Calculated properties

cubic Tl₃Lu (Pm-3m), same cell size and shape as LaTl₃
functional: DFT-PBE
mean nearest-neighbour distance: 3.465 angstrom
average nearest-neighbor distance at the 12-coordinate Lu site: 3.465 angstrom